Computed values

Pt5Se6Te4 [P-1, no. 2], Br-for-Se substitution (site 2 of 3), 1 in every 12 substituted by rVV10 → substitution energy 0.15 eV
Pd4SeS7 [R3] by r²SCAN → density 5.692 g cm⁻³, mean nearest-neighbour distance 2.207 Å, cell length a 8.428 Å, unit cell dimension c 10.37 Å, mean interatomic distance between selenium and its 4 nearest neighbouring atoms 2.466 Å, mean interatomic distance between sulfur and its 4 nearest neighbouring atoms 2.410 Å
Zr2PtPdCu2In2 [P-4m2, no. 115], neutral Zr on the Pd site, 32-atom simulation cell, with respect to the elemental phases by r²SCAN → defect formation enthalpy ΔHf 2.97 eV
CaLaAl2Si2 [P-3m1, no. 164], Zr-for-Ca substitution, 1 in every 4 substituted by r2SCAN+D3(BJ) → mean density of states in a window of roughly ±0.4 eV centred on EF 0.339 states/eV per atom
Mg6IrZn [I4/mmm, no. 139], Cd-for-Zn substitution, 1 in every 9 substituted by SevenNet-l3i5 (machine-learned potential) (remark: doubtful: it relaxed to a cell whose proportions differ from the given one's by over 8%) → substitution energy -0.03 eV
InAlS2 [C2/m, no. 12], (110) face, 15.2-Å-thick slab by rev-vdW-DF2 → ionization potential (IP) 5.26 eV
HfTaSe2Te2 [Cm] by rVV10 → mean density of states in a window of roughly ±0.4 eV centred on EF 0.490 states/eV per atom
FePt4Pd4 [I4/mmm], neutral Pd vacancy, 27-atom cell by PBEsol → average outward relaxation of the first-neighbor shell around the defect -0.043 Å, greatest distance moved by any host atom 0.069 Å
YSc4Hf [Amm2, no. 38], Ta-for-Y substitution, 1 in every 6 substituted by HSE06 (remark: doubtful: it includes the strain energy of another functional's geometry) → substitution energy 0.53 eV
SrIn4Ga3 [P4/mmm, no. 123], Li-for-Ga substitution (5-fold site), 1 in every 12 substituted by r2SCAN+SOC → mean density of states in a window of roughly ±0.4 eV centred on EF 0.300 states/eV per atom
Ru2Ni2Cu [I4/mmm], (110) surface, 5.5 Å film by BEEF-vdW (remark: doubtful: it includes the strain energy of another functional's geometry) → surface energy γ 2.38 J m⁻²
Nb2Mo3Si10 [Fmmm, no. 69], (010) face, 8.0-Å-thick slab by r2SCAN+SOC → computed bandgap 0.00 eV
RbK2Bi [P-6m2, no. 187], (11-20) face, 15.4-Å-thick slab by r²SCAN → computed lowest direct band-gap energy E_dir 0.167 eV
InB4N4P [R3m, no. 160], As-for-P substitution, x_As = 25% by MGGAC → mean density of states in a window of roughly ±0.4 eV centred on EF 0.125 states/eV per atom
RuO2 (ruthenium dioxide) [P42/mnm, no. 136], (100) face, 4.5-Å-thick slab by PBEsol → surface energy γ 1.70 J m⁻²
Mg4In4Sn [I4/mmm, no. 139], (001) face, 6.6-Å-thick slab by HSEsol (remark: doubtful) → mean density of states in a window of roughly ±0.2 eV centred on EF 0.397 states/eV per atom
monoclinic tungsten diphosphide, Bi-for-P substitution (6-fold site), 1 in every 24 substituted by vdW-DF → mean density of states in a window of roughly ±0.4 eV centred on EF 0.352 states/eV per atom
Pd5Ag4Zn [P4/mmm, no. 123], (110) face, 8.0-Å-thick slab by HSE06 (remark: doubtful: it includes the strain energy of another functional's geometry) → surface energy γ 1.15 J m⁻²
LaYAgZn [F-43m, no. 216] by PBEsol → heat of formation -0.27 eV/atom
YFe2GeP [I4mm, no. 107], neutral Ge on the P site, supercell of 25 atoms by WC (remark: doubtful: the average over energy may be far from the value at the Fermi level itself, and can even change the other way) → mean density of states in a window of roughly ±0.4 eV centred on EF 0.737 states/eV per atom
Al6PAs5 [P-4m2, no. 115], neutral Al-site vacancy (site 3 of 3), 48-atom simulation cell, with respect to the elemental phases by HSE06 (remark: doubtful: it includes the strain energy of another functional's geometry) → defect formation enthalpy ΔHf 4.06 eV
Mn2Ga2Sn, (0001)-oriented film, ca. 15 Å thick, in the ordered crystal's own setting, outermost Ga sites occupied by Al by r²SCAN → mean density of states in a window of roughly ±0.2 eV centred on EF 0.584 states/eV per atom, spin polarization around the Fermi energy -52.80 %, largest on-site spin moment 3.179 Bohr magnetons
Nb4B2SnGe [P-6m2, no. 187] by HISS → mean density of states in a window of roughly ±0.2 eV centred on EF 0.429 states/eV per atom
Ca2Pt3Cu [R-3m, no. 166], neutral Cu-site vacancy, 24-atom simulation cell, with respect to the elemental phases by PBEsol → defect formation enthalpy ΔHf 1.39 eV